Calculated properties

Calculations on ScWFe (Imma, orthorhombic) with r2SCAN yield a slope of ln(magnetic moment) vs. ln(volume) of 2.07 and an inverse volume compressibility of 139 GPa. Calculations on Ti<sub>4</sub>ZnAlO<sub>2</sub> (P-6m2, hexagonal) with r2SCAN yield an absolute value of eQV_zz/h at the aluminum nucleus of 13.3 MHz, a highest pure quadrupole resonance frequency of aluminum of 3.99 MHz, an electric field gradient V<sub>zz</sub> at O of -0.50 ×10²¹ V/m², an asymmetry parameter η of the O EFG tensor of 0.00, an absolute value of eQV_zz/h at the oxygen nucleus of 0.308 MHz and a highest pure quadrupole resonance frequency of oxygen of 0.092 MHz. Calculations on Ti<sub>6</sub>NS<sub>2</sub> (C2/m, monoclinic) with r2SCAN yield an unscreened Drude plasma energy of 2.58 eV, a lowest of the three principal unscreened plasma energies of 2.23 eV, a lowest bulk plasmon energy of 20.27 eV, a LSPR quality factor −ε′/ε″ (λ = 633 nm) of 0.04, an absorptance averaged over the solar spectrum in the opaque limit of 41 % and a daylight transmittance of a 10 nm film of 21 %. With r2SCAN, we obtain for BaPt<sub>4</sub>Au<sub>8</sub> (I4/mmm, tetragonal) a ρλ figure of merit along the worst transport axis of 15.8 ×10⁻¹⁶ Ω m². With r2SCAN, we obtain for ScMo2Al (P4mm) an average imaginary part of the interband relative permittivity (800–2500 nm) of 31. With r2SCAN, we obtain for Li3Ga(BO3)2 (P-1) a mean Li Bader volume of 3.0 Å³, a mean Ga Bader volume of 8.6 Å³, a mean B Bader volume of 1.5 Å³ and a mean O Bader volume of 15.9 Å³. Calculations on VMn2Pd6 (Fmmm) with r2SCAN yield an average volume per atom of 14.7 Å^3/atom. Calculations on CsSrGaSe<sub>3</sub> (Cmcm, orthorhombic) with HSE06 yield a calculated VBM–CBM gap of 2.13 eV.